Crystal	Case	Theory	Remark	Result
gaseous FeF2(CO)⁺	sextet, cation of: carbonyldifluoroiron	B2GP-PLYP-D3(BJ)//ωB97X-D3(BJ)	-	ΔEel(sextet → quartet) 0.51 eV
SiO₂(101) (α-cristobalite, 4.9 single Si-OH/nm²)	ordered monolayer of the silanetriol C11H27NO3Si (O-H* + R-Si(OH)3 → O-Si(OH)2R* + H2O, R = 11-aminoundecyl)	rev-vdW-DF2	not checked against measurements; the silanes aren't cross-linked; a small difference, which magnifies errors	reaction energy per additional molecule as coverage goes from 2.45 to 4.90 nm⁻² (negative if favourable) -1.5 eV
bare W(110) versus amorphous HfO2 with 6.7 OH per nm²	initial uptake of tetrakis(dimethylamido)hafnium after the inhibitor (diethylamino)trimethylsilane (100 Pa; a layer with a one-molecule gap in each cell wherever it stays), precursor at 10 Pa	transition-state theory on rev-vdW-DF2//r2SCAN+rVV10 (no better than guessing on published processes)	this method missed its lab check on sticking probabilities; first steps on ideal surfaces, not a film's selectivity; one patch of a glass that a learned potential made; this approach missed its lab check on selectivity; uptake on W(110) may be too high	log10 of the W(110)/HfO₂ uptake rate ratio at 150 °C 0.0; log10 of the W(110)/HfO₂ uptake rate ratio at 250 °C 0.0; log10 of the W(110)/HfO₂ uptake rate ratio at 350 °C -0.6
vacancy of S in free-standing monolayer WS2 (2H) under 2% biaxial compression	-	rev-vdW-DF2	such values missed their lab check	(−/0) defect level above the top of the valence band 1.79 eV; (−/0) defect level below the bottom of the conduction band 0.08 eV; (0/-1) charge transition level relative to the vacuum level -4.05 eV
Co(0001) (clean surface)	C atom (in C5MoO5; bonded to O and Mo; one of 2 alike) of reacted Mo(CO)6 (split into C5MoO5 (on Co) and CO (on Co)), coverage 1.19 × 10¹⁴ cm⁻²	r2SCAN ΔSCF on r2SCAN+rVV10 geometries	not checked against measurements; other products may be lower	chemical shift ΔEb of the C 1s photoelectron line after adding the work function of the surface without adsorbates, taking C attached to O and Mo in gas-phase Mo hexacarbonyl as zero -2.52 eV; initial-state part of the C 1s shift (relative to C bonded to O and Mo in gaseous hexacarbonylmolybdenum, after adding the adsorbate-free surface's work function) -0.01 eV; final-state (screening) part of the C 1s shift (relative to C bonded to O and Mo in gaseous hexacarbonylmolybdenum, after adding the adsorbate-free surface's work function) -2.51 eV
dissociative (e,2e) reaction of gas-phase TaCl₄(NSi₂H₆) leading to neutral TaCl₄ and structurally rearranged NSi₂H₆⁺	-	B2GP-PLYP-D3(BJ)//ωB97X-D3(BJ)	not checked against measurements	thermodynamic energy threshold E_thr at 0 K 9.92 eV
(10-10) slab in vacuum with 6 cation layers cleaved from bulk wurtzite AlN (space group P6_3mc)	p(3×2) cell, clean slab	r2SCAN+rVV10	not checked against measurements	surface stress fxx (x along the 9.30 Å cell edge, tensile > 0) -2.75 N/m; surface stress τ transverse to the 9.30 Å unit-cell edge (τ > 0 tensile) -1.04 N/m; abs. shear surface stress (along the 9.30 Å cell axis) 0.00 N/m
amorphous In-Ga-Zn oxide (In:Ga:Zn = 4:2:3)	In atom (bonded to 4 O; to 5 O without the defect; 2.28 Å from the defect) at an O vacancy holding one H (charge -1; as H on metal; the missing O was bonded to 2 In and 2 Ga; nearest metals In at 1.5 Å, Zn at 1.7 Å, In at 2.3 Å, Ga at 2.8 Å and Ga at 3.7 Å)	HSE06 on r2SCAN geometries	such values missed their lab check, which had only other elements; a learned potential made the glass; metals trap two of the electrons, and in HSE06 such forms are almost never as stable as charge +1	¹¹⁵In nuclear quadrupole coupling constant (C_Q) -222 MHz
fluorinated w-ZnO(10-10) (11.9 F/nm²)	ligand transfer F* + SiBr4 → Br* + SiFBr3, which hands Br to a top Zn atom (originally bonded to 4 F and 1 O), 1.34 nm² supercell	rev-vdW-DF2//r2SCAN+rVV10	r2SCAN+rVV10 missed its lab check on barriers; the surface is metastable, as it has a lower form	reaction barrier with respect to the adsorbed reactant 0.44 eV; transition-state energy relative to the separated reactants 0.03 eV; reverse activation barrier relative to the adsorbed products 1.56 eV; largest cumulative energy rise from any state to a later one on the reaction and desorption pathway 0.44 eV
tetragonal P42/nmc Hf₀.₅Zr₀.₅O₂ with Ge substituting 6.25% of the cations	polar-phase (111) in-plane lattice, ε∥ = +3%, this phase in its lowest-energy epitaxial orientation, single quasirandom Hf₁₅Zr₁₅Ge₂O₆₄ supercell	r²SCAN	the same calculation in r2SCAN+rVV10 missed its lab check; the tetragonal cell is distorted, and is tetragonal only on average	mean static relative permittivity at constant strain 34.3; strain-clamped static relative permittivity normal to the film, c axis at about 55° to the normal 25.7; lowest principal clamped static permittivity ε^S 20.1; middle eigenvalue of the static dielectric tensor at fixed strain 28.6; highest principal static relative permittivity at constant strain 54.2
Pb on B's site in free-standing monolayer h-BN	-	HSE06	such sites, shapes and spins missed their lab check	total magnetic moment (spin only) in charge state -1 0.0 Bohr magnetons; shortest Pb–N bond length, charge state -1 2.19 Å; Pb Bader charge, charge state -1 1.08 e
molecular H₂ trapped interstitially in an amorphous In/Ga/Zn oxide, In:Ga:Zn = 2:1:1	-	HISS	a learned potential made the glass; not checked against measurements	std. dev. among sites neighboring voids of the lowest single-hop activation barrier from H₂ to one metal-coordinated H plus a hydroxyl (charge 0) 0.19 eV; standard deviation of the lowest single-hop H₂ migration barrier over void-adjacent sites in charge state 0 0.35 eV
0.25 ML O(hcp)/Ru(0001)-(2×2)	F atom (bonded to Ru of the surface; one of 3 alike) of reacted ClF3 (split into Cl (on Ru) and 3 × F (on Ru)), coverage 0.99 × 10¹⁴ cm⁻²	RPBE ΔSCF on r2SCAN+rVV10 geometries	not checked against measurements; other products may be lower	F 1s BE shift (adsorbate-free surface's work function added, ref. average of the inequivalent Cl-bonded F atoms in ClF₃ gas) -5.89 eV
N(CH₃)₂/θ-CuAl₂(001) (Al termination, O precoverage 13.7 nm⁻²)	supercell area of 1.46 nm²	RPBE//rev-vdW-DF2	the same calculation in rev-vdW-DF2 missed its lab check on clean surfaces; the surface itself rearranges; the layer rearranges into a lower form than its reference; the layer has a lower arrangement that the search missed; may include a further rebuilding of the surface	E_form (ref. CH₄(g), NH₃(g), H₂(g)) 0.92 eV; shift in adsorption energy vs. the clean surface (positive if weaker) -0.97 eV
reaction AlCpI* → AlI* + (Cp)* on Al/Co-terminated CoAl(110)	-	r2SCAN+rVV10//rev-vdW-DF2	the same calculation in rev-vdW-DF2 missed its lab check; the energy of spin polarization is rev-vdW-DF2's; the program warned about an electronic state; the slab's lower magnetic state isn't used	activation energy from the adsorbed reactant 0.64 eV
a-InGaZnO₄	interstitial H (charge 0; as H on metal; nearest metals Zn at 2.0 Å, Ga at 2.5 Å, Zn at 2.6 Å, Ga at 2.8 Å and Ga at 3.2 Å)	r²SCAN	not checked against measurements; a learned potential made the glass; the structure isn't a minimum in HSE06; this form is never the stable one in HSE06	square root of the second central moment of the full EPR spectrum due to In, Ga and H hyperfine interactions 20.8 mT; residual In, Ga and H hyperfine-induced ESR width without the dominant nucleus (SD of the full spectrum about its centre) 5.6 mT; unpaired-spin participation ratio relative to the cell size (about 170 atoms) 0.025